{"compound": "Ag4Cu", "space_group": "P4/mmm", "system": "(110) surface plane, film thickness 6.1 Å", "method": "r²SCAN", "⟨d_NN⟩ [Å]": 2.739, "height difference between the highest and lowest nuclei in the film [Å]": 4.096, "minimum atomic pair distance r_min [Å]": 2.549}
{"compound": "Ru3RhPt2", "space_group": "P3m1", "system": "(11-20) surface plane, film thickness 6.8 Å", "method": "r²SCAN", "⟨d_NN⟩ [Å]": 2.562, "height difference between the highest and lowest nuclei in the film [Å]": 5.291, "minimum atomic pair distance r_min [Å]": 2.478}
{"compound": "SrPtAl2", "space_group": "R-3m", "system": "(11-20) surface, 8.6 Å film", "method": "PBEsol", "⟨d_NN⟩ [Å]": 2.675, "height difference between the highest and lowest nuclei in the film [Å]": 6.904, "minimum atomic pair distance r_min [Å]": 2.434}
{"compound": "CrCo4", "space_group": "I4/m", "system": "(110) surface plane, film thickness 3.9 Å", "method": "PBEsol", "remark": "doubtful", "⟨d_NN⟩ [Å]": 2.333, "height difference between the highest and lowest nuclei in the film [Å]": 2.888, "minimum atomic pair distance r_min [Å]": 2.324}